Relaxed structures from a DFT study of S at the (21-31) twin boundary in hcp Ru

They can include metastable forms and reference structures, such as a clean host or a free molecule. Learned potentials proposed many of the starting structures, and made any amorphous part.

A slab (Ru168S, net moment 0.8 μB), relaxed in r2SCAN with the first 24 atoms held:
169
Lattice="8.6692 6.1701 0 -6.474 6.1701 0 0 0 36.56" pbc="T T F"
Ru -3.426 5.297 16.71
Ru 1.621 5.297 16.71
Ru 6.669 5.297 16.71
Ru -2.357 2.965 16.772
Ru 2.691 2.965 16.772
Ru 1.265 9.135 16.772
Ru 0.242 3.263 17.549
Ru -1.184 9.433 17.549
Ru 3.864 9.433 17.549
Ru -5.107 6.9 17.895
Ru -0.059 6.9 17.895
Ru 4.989 6.9 17.895
Ru -2.416 6.271 18.692
Ru 2.632 6.271 18.692
Ru 7.679 6.271 18.692
Ru -1.924 2.556 19.03
Ru 3.123 2.556 19.03
Ru 1.697 8.726 19.03
Ru -0.541 4.71 19.712
Ru 4.506 4.71 19.712
Ru 3.08 10.88 19.712
Ru 0.541 2.297 19.809
Ru -0.885 8.467 19.809
Ru 4.162 8.467 19.809
Ru -5.605 5.985 6.495
Ru -0.561 5.988 6.495
Ru 4.488 5.984 6.496
Ru 0.577 3.571 6.618
Ru -0.858 9.738 6.617
Ru 4.202 9.749 6.623
Ru -1.927 3.945 7.255
Ru 3.119 3.945 7.256
Ru 1.695 10.111 7.257
Ru -0.898 1.529 7.423
Ru -2.327 7.699 7.425
Ru 2.729 7.7 7.419
Ru 1.644 1.751 8.115
Ru 0.22 7.924 8.111
Ru 5.266 7.919 8.11
Ru -3.784 5.565 8.199
Ru 1.262 5.567 8.197
Ru 6.313 5.563 8.197
Ru -1.263 5.818 8.944
Ru 3.785 5.82 8.944
Ru 2.359 11.989 8.943
Ru -0.166 3.413 9.082
Ru -1.593 9.583 9.081
Ru 3.457 9.58 9.082
Ru -2.701 3.725 9.815
Ru 2.345 3.725 9.814
Ru 0.92 9.895 9.814
Ru -3.04 7.487 9.979
Ru 2.008 7.487 9.978
Ru 7.055 7.486 9.977
Ru 0.909 1.616 10.702
Ru -0.517 7.787 10.702
Ru 4.531 7.786 10.703
Ru -4.491 5.386 10.828
Ru 0.557 5.386 10.828
Ru 5.604 5.385 10.828
Ru -1.967 5.671 11.559
Ru 3.081 5.671 11.559
Ru 1.655 11.841 11.559
Ru -0.889 3.26 11.706
Ru 4.158 3.261 11.706
Ru 2.732 9.431 11.706
Ru -3.419 3.568 12.402
Ru 1.629 3.569 12.402
Ru 0.202 9.738 12.402
Ru -3.765 7.316 12.572
Ru 1.283 7.316 12.571
Ru 6.33 7.316 12.572
Ru 0.184 1.429 13.315
Ru -1.243 7.599 13.315
Ru 3.805 7.599 13.315
Ru -5.232 5.206 13.444
Ru -0.185 5.205 13.444
Ru 4.863 5.206 13.444
Ru -2.7 5.505 14.167
Ru 2.347 5.505 14.168
Ru 7.395 5.504 14.168
Ru -1.617 3.085 14.281
Ru 3.431 3.084 14.281
Ru 2.004 9.254 14.281
Ru 0.881 3.383 14.972
Ru -0.545 9.553 14.972
Ru 4.503 9.553 14.972
Ru -4.456 7.173 15.223
Ru 0.591 7.173 15.223
Ru 5.639 7.173 15.223
Ru -0.496 1.285 15.956
Ru -0.884 5.07 16.048
Ru 4.163 5.07 16.049
Ru -1.922 7.455 15.956
Ru 3.125 7.455 15.956
Ru 2.737 11.239 16.049
Ru -3.024 4.407 20.519
Ru 2.024 4.407 20.518
Ru 0.596 10.577 20.518
Ru -4.124 6.786 20.626
Ru 0.923 6.786 20.628
Ru 5.971 6.786 20.627
Ru -0.169 0.355 21.378
Ru -1.596 6.526 21.378
Ru 3.452 6.526 21.377
Ru -1.253 2.748 21.595
Ru 3.795 2.749 21.593
Ru 2.367 8.92 21.591
Ru 1.267 2.453 22.278
Ru -0.16 8.625 22.278
Ru 4.887 8.623 22.277
Ru -4.87 4.862 22.372
Ru 0.178 4.861 22.369
Ru 5.225 4.863 22.371
Ru -2.346 4.565 23.113
Ru 2.701 4.566 23.111
Ru 1.275 10.737 23.111
Ru -3.412 6.969 23.262
Ru 1.636 6.968 23.26
Ru 6.684 6.967 23.26
Ru 0.537 0.503 23.982
Ru -0.887 6.674 23.981
Ru 4.159 6.674 23.982
Ru -0.538 2.925 24.147
Ru -1.964 9.097 24.155
Ru 3.084 9.097 24.15
Ru 1.99 2.627 24.863
Ru 0.565 8.791 24.863
Ru 5.614 8.793 24.856
Ru -4.138 5.031 24.992
Ru 0.912 5.028 24.992
Ru 5.956 5.028 24.99
Ru -1.61 4.741 25.73
Ru 3.429 4.741 25.741
Ru 2.006 10.913 25.729
Ru -2.678 7.148 25.862
Ru 2.366 7.143 25.865
Ru 7.414 7.145 25.871
Ru -5.202 6.849 26.586
Ru -0.155 6.84 26.583
Ru 4.889 6.846 26.578
Ru 0.177 3.083 26.737
Ru -1.25 9.253 26.749
Ru 3.801 9.266 26.737
Ru -2.334 2.775 27.474
Ru 2.706 2.761 27.488
Ru 1.29 8.936 27.474
Ru -3.424 5.173 27.613
Ru 1.614 5.176 27.626
Ru 6.666 5.176 27.614
Ru 4.15 4.936 28.348
Ru -0.901 4.91 28.358
Ru -1.949 7.285 28.442
Ru 3.107 7.3 28.446
Ru 2.717 11.1 28.358
Ru -0.513 1.127 28.456
Ru -4.473 7.023 29.135
Ru 5.602 7.048 29.13
Ru 0.571 7.057 29.14
Ru -0.474 9.466 29.301
Ru 4.566 9.465 29.291
Ru 0.931 3.295 29.355
Ru 3.508 2.953 29.942
Ru 2.024 9.109 29.944
Ru -1.642 2.919 29.958
Ru 7.374 5.347 30.064
Ru -2.712 5.351 30.063
Ru 2.35 5.392 30.075
S 1.875 3.574 31.448

A slab (Ru168S, net moment 1.2 μB), relaxed in r2SCAN with the first 24 atoms held:
169
Lattice="8.6692 6.1701 0 -6.474 6.1701 0 0 0 36.56" pbc="T T F"
Ru -3.426 5.297 16.71
Ru 1.621 5.297 16.71
Ru 6.669 5.297 16.71
Ru -2.357 2.965 16.772
Ru 2.691 2.965 16.772
Ru 1.265 9.135 16.772
Ru 0.242 3.263 17.549
Ru -1.184 9.433 17.549
Ru 3.864 9.433 17.549
Ru -5.107 6.9 17.895
Ru -0.059 6.9 17.895
Ru 4.989 6.9 17.895
Ru -2.416 6.271 18.692
Ru 2.632 6.271 18.692
Ru 7.679 6.271 18.692
Ru -1.924 2.556 19.03
Ru 3.123 2.556 19.03
Ru 1.697 8.726 19.03
Ru -0.541 4.71 19.712
Ru 4.506 4.71 19.712
Ru 3.08 10.88 19.712
Ru 0.541 2.297 19.809
Ru -0.885 8.467 19.809
Ru 4.162 8.467 19.809
Ru -5.609 5.988 6.494
Ru -0.56 5.984 6.496
Ru 4.49 5.985 6.495
Ru 0.568 3.569 6.618
Ru -0.846 9.749 6.623
Ru 4.199 9.741 6.618
Ru -1.928 3.945 7.256
Ru 3.121 3.941 7.257
Ru 1.694 10.115 7.255
Ru -0.901 1.529 7.425
Ru -2.319 7.7 7.419
Ru 2.723 7.699 7.423
Ru 1.646 1.754 8.111
Ru 0.218 7.92 8.11
Ru 5.265 7.921 8.115
Ru -3.785 5.567 8.197
Ru 1.265 5.563 8.197
Ru 6.312 5.565 8.199
Ru -1.263 5.82 8.944
Ru 3.785 5.819 8.943
Ru 2.359 11.989 8.944
Ru -0.166 3.413 9.081
Ru -1.591 9.58 9.082
Ru 3.456 9.583 9.082
Ru -2.703 3.725 9.814
Ru 2.346 3.725 9.814
Ru 0.92 9.895 9.815
Ru -3.04 7.487 9.978
Ru 2.008 7.486 9.977
Ru 7.056 7.487 9.979
Ru 0.91 1.617 10.702
Ru -0.517 7.786 10.703
Ru 4.53 7.786 10.702
Ru -4.491 5.386 10.828
Ru 0.556 5.385 10.828
Ru 5.604 5.386 10.828
Ru -1.967 5.671 11.559
Ru 3.081 5.671 11.559
Ru 1.655 11.841 11.559
Ru -0.89 3.261 11.706
Ru 4.158 3.261 11.706
Ru 2.732 9.43 11.706
Ru -3.419 3.569 12.402
Ru 1.629 3.568 12.402
Ru 0.203 9.738 12.402
Ru -3.765 7.316 12.571
Ru 1.283 7.316 12.572
Ru 6.33 7.316 12.572
Ru 0.184 1.429 13.315
Ru -1.242 7.599 13.315
Ru 3.805 7.599 13.315
Ru -5.232 5.206 13.444
Ru -0.184 5.205 13.444
Ru 4.863 5.206 13.444
Ru -2.7 5.505 14.167
Ru 2.348 5.504 14.168
Ru 7.395 5.505 14.168
Ru -1.617 3.084 14.281
Ru 3.431 3.084 14.281
Ru 2.005 9.255 14.281
Ru 0.881 3.383 14.972
Ru -0.545 9.552 14.972
Ru 4.503 9.553 14.972
Ru -4.456 7.173 15.223
Ru 0.592 7.173 15.223
Ru 5.639 7.173 15.223
Ru -0.496 1.285 15.956
Ru -0.885 5.07 16.049
Ru 4.163 5.07 16.049
Ru -1.922 7.455 15.956
Ru 3.125 7.455 15.956
Ru 2.737 11.24 16.049
Ru -3.025 4.407 20.517
Ru 2.024 4.407 20.519
Ru 0.598 10.577 20.518
Ru -4.124 6.786 20.628
Ru 0.923 6.786 20.626
Ru 5.97 6.785 20.627
Ru -0.17 0.356 21.379
Ru -1.595 6.526 21.379
Ru 3.452 6.525 21.377
Ru 3.795 2.749 21.593
Ru -1.253 2.75 21.593
Ru 2.368 8.919 21.593
Ru 1.266 2.455 22.279
Ru -0.16 8.624 22.278
Ru 4.888 8.623 22.279
Ru -4.869 4.861 22.37
Ru 0.179 4.863 22.371
Ru 5.227 4.862 22.371
Ru -2.345 4.568 23.109
Ru 2.703 4.566 23.111
Ru 1.276 10.736 23.112
Ru -3.411 6.968 23.261
Ru 1.635 6.968 23.261
Ru 6.684 6.968 23.261
Ru 0.539 0.503 23.979
Ru -0.89 6.675 23.984
Ru 4.159 6.675 23.98
Ru -0.536 2.926 24.152
Ru -1.965 9.095 24.153
Ru 3.083 9.096 24.152
Ru 1.991 2.622 24.867
Ru 0.563 8.794 24.859
Ru 5.612 8.794 24.86
Ru -4.136 5.029 24.989
Ru 0.91 5.033 24.99
Ru 5.958 5.031 24.99
Ru -1.615 4.74 25.73
Ru 3.434 4.737 25.731
Ru 2.01 10.911 25.731
Ru 2.366 7.146 25.86
Ru 7.419 7.148 25.862
Ru -2.688 7.151 25.876
Ru -5.2 6.839 26.571
Ru -0.156 6.844 26.584
Ru 4.897 6.851 26.578
Ru 0.179 3.088 26.749
Ru -1.254 9.257 26.752
Ru 3.802 9.261 26.75
Ru -2.331 2.769 27.479
Ru 2.708 2.768 27.5
Ru 1.289 8.941 27.478
Ru -3.437 5.186 27.631
Ru 1.632 5.176 27.608
Ru 6.668 5.179 27.616
Ru -0.895 4.924 28.333
Ru 4.156 4.938 28.338
Ru -0.512 1.113 28.439
Ru -1.941 7.269 28.432
Ru 3.107 7.286 28.447
Ru 2.712 11.084 28.361
Ru 0.57 7.053 29.132
Ru 5.616 7.058 29.14
Ru -4.525 7.059 29.195
Ru 0.928 3.338 29.303
Ru -0.492 9.47 29.306
Ru 4.568 9.452 29.297
Ru -1.604 2.94 29.946
Ru 2.01 9.09 29.943
Ru 3.451 2.921 29.988
Ru -2.655 5.298 30.083
Ru 2.361 5.344 30.051
Ru 7.371 5.345 30.066
S -3.394 7.153 31.23

A slab (Ru168S, net moment 2.1 μB), relaxed in r2SCAN with the first 24 atoms held:
169
Lattice="8.6692 6.1701 0 -6.474 6.1701 0 0 0 36.56" pbc="T T F"
Ru -3.426 5.297 16.71
Ru 1.621 5.297 16.71
Ru 6.669 5.297 16.71
Ru -2.357 2.965 16.772
Ru 2.691 2.965 16.772
Ru 1.265 9.135 16.772
Ru 0.242 3.263 17.549
Ru -1.184 9.433 17.549
Ru 3.864 9.433 17.549
Ru -5.107 6.9 17.895
Ru -0.059 6.9 17.895
Ru 4.989 6.9 17.895
Ru -2.416 6.271 18.692
Ru 2.632 6.271 18.692
Ru 7.679 6.271 18.692
Ru -1.924 2.556 19.03
Ru 3.123 2.556 19.03
Ru 1.697 8.726 19.03
Ru -0.541 4.71 19.712
Ru 4.506 4.71 19.712
Ru 3.08 10.88 19.712
Ru 0.541 2.297 19.809
Ru -0.885 8.467 19.809
Ru 4.162 8.467 19.809
S 2.193 2.011 5.889
Ru -5.521 5.996 6.484
Ru -0.524 5.975 6.486
Ru 4.507 6.013 6.496
Ru 0.544 3.608 6.608
Ru -0.774 9.758 6.615
Ru 4.145 9.763 6.61
Ru 3.148 3.989 7.201
Ru 1.682 10.11 7.243
Ru -1.921 3.92 7.272
Ru -0.934 1.518 7.427
Ru -2.33 7.71 7.378
Ru 2.722 7.702 7.42
Ru 0.206 7.904 8.123
Ru 5.257 7.937 8.107
Ru 1.618 1.734 8.156
Ru -3.766 5.535 8.23
Ru 1.279 5.556 8.195
Ru 6.317 5.575 8.21
Ru -1.265 5.827 8.925
Ru 3.789 5.83 8.942
Ru 2.367 11.998 8.926
Ru -0.167 3.396 9.089
Ru -1.592 9.588 9.064
Ru 3.45 9.585 9.081
Ru -2.703 3.724 9.818
Ru 2.349 3.727 9.815
Ru 0.919 9.896 9.813
Ru -3.039 7.485 9.972
Ru 2.011 7.487 9.982
Ru 7.065 7.483 9.976
Ru 0.908 1.616 10.726
Ru -0.516 7.785 10.699
Ru 4.536 7.789 10.705
Ru -4.492 5.384 10.829
Ru 0.558 5.384 10.818
Ru 5.6 5.385 10.828
Ru -1.964 5.672 11.556
Ru 3.08 5.673 11.558
Ru 1.654 11.838 11.56
Ru -0.891 3.264 11.71
Ru 4.159 3.263 11.699
Ru 2.73 9.432 11.706
Ru -3.419 3.568 12.404
Ru 1.633 3.568 12.395
Ru 0.199 9.736 12.4
Ru -3.762 7.318 12.572
Ru 1.282 7.316 12.57
Ru 6.331 7.316 12.576
Ru 0.183 1.429 13.32
Ru -1.242 7.599 13.313
Ru 3.805 7.599 13.315
Ru -5.233 5.206 13.446
Ru -0.183 5.205 13.441
Ru 4.863 5.206 13.443
Ru -2.7 5.505 14.165
Ru 2.349 5.506 14.168
Ru 7.395 5.504 14.167
Ru -1.617 3.085 14.283
Ru 3.43 3.085 14.279
Ru 2.004 9.254 14.28
Ru 0.88 3.382 14.974
Ru -0.545 9.553 14.972
Ru 4.502 9.552 14.972
Ru -4.455 7.173 15.225
Ru 0.592 7.174 15.224
Ru 5.639 7.173 15.224
Ru -0.496 1.284 15.958
Ru -0.884 5.07 16.047
Ru 4.163 5.07 16.05
Ru -1.922 7.455 15.956
Ru 3.125 7.455 15.956
Ru 2.737 11.239 16.049
Ru -3.024 4.407 20.518
Ru 2.023 4.407 20.518
Ru 0.597 10.577 20.518
Ru -4.125 6.785 20.627
Ru 0.923 6.786 20.627
Ru 5.971 6.786 20.627
Ru -0.169 0.356 21.378
Ru -1.596 6.526 21.377
Ru 3.452 6.526 21.377
Ru -1.254 2.749 21.593
Ru 3.795 2.749 21.592
Ru 2.368 8.919 21.593
Ru 1.266 2.454 22.278
Ru -0.16 8.624 22.278
Ru 4.887 8.624 22.278
Ru -4.869 4.862 22.37
Ru 0.179 4.862 22.37
Ru 5.226 4.862 22.37
Ru -2.346 4.566 23.111
Ru 2.702 4.566 23.111
Ru 1.276 10.736 23.112
Ru -3.411 6.968 23.261
Ru 1.636 6.968 23.261
Ru 6.684 6.968 23.261
Ru 0.539 0.504 23.981
Ru -0.888 6.674 23.981
Ru 4.16 6.674 23.982
Ru -0.538 2.925 24.153
Ru -1.965 9.095 24.152
Ru 3.083 9.095 24.153
Ru 1.99 2.623 24.86
Ru 0.564 8.793 24.86
Ru 5.611 8.793 24.86
Ru -4.138 5.031 24.991
Ru 0.91 5.03 24.991
Ru 5.958 5.031 24.991
Ru -1.613 4.742 25.73
Ru 3.435 4.742 25.731
Ru 2.008 10.912 25.73
Ru -2.683 7.145 25.862
Ru 2.366 7.146 25.863
Ru 7.413 7.145 25.861
Ru -5.206 6.844 26.583
Ru -0.158 6.845 26.581
Ru 4.89 6.846 26.582
Ru 0.179 3.086 26.746
Ru -1.249 9.256 26.747
Ru 3.8 9.256 26.747
Ru -2.333 2.77 27.479
Ru 2.714 2.773 27.479
Ru 1.287 8.943 27.479
Ru -3.43 5.178 27.616
Ru 1.618 5.178 27.616
Ru 6.665 5.179 27.615
Ru -0.522 1.111 28.449
Ru -0.902 4.924 28.358
Ru 4.144 4.926 28.36
Ru -1.949 7.282 28.445
Ru 3.101 7.285 28.448
Ru 2.72 11.092 28.361
Ru -4.49 7.056 29.139
Ru 0.555 7.056 29.137
Ru 5.611 7.057 29.142
Ru 0.953 3.302 29.303
Ru -0.475 9.472 29.302
Ru 4.575 9.469 29.301
Ru -1.59 2.938 29.938
Ru 3.455 2.931 29.943
Ru 2.02 9.098 29.943
Ru -2.723 5.345 30.065
Ru 2.32 5.348 30.066
Ru 7.369 5.344 30.064
